{"compound": "baddeleyite-type HfO₂", "system": "Cd(Hf), net spin 1 μB at charge -1 and 0 μB at charge -2", "method": "HISS", "remark": "one charge is never the lowest (negative U); such values missed their lab check", "vertical photoluminescence energy for electron capture at charge -1 [eV]": 3.52, "vertical photoionization energy for electron emission from charge state -2 [eV]": 6.17}